First-principles data

At the r²SCAN+rVV10 level, the reaction O-H* + HfCpCl3 → O-HfCl3* + CpH (HfCpCl3 = trichloro(cyclopentadienyl)hafnium) at a full inhibitor layer of butanethiol (bound by BuSH + OH* → C4H9S* + H2O; 3.3 per nm²) on a-HfO2 (6.7 OH/nm²) (simulation cell cross-section 1.19 nm²) (remark: not checked against measurements; a surface atom is drawn up, over an unknown barrier; one patch of a glass that a learned potential made) shows a ΔE, separated reactants → adsorbed products of 0.32 eV.